wurtzite AlN in P63mc, no. 186, Ni on the Al site (NiAl), charge 0, spin 3/2, about C3v symmetry, nucleus: Ni with 4 N at 1.93 to 1.95 Å, part of the defect and with the most spin by PBEsol on HSE06 geometries (remark: transition-metal guests' couplings missed their lab check; much of the isotropic part may be the PAW potential's error; the orbital term is left out, and may be large) => Fermi contact term for ⁶¹Ni 37.0 MHz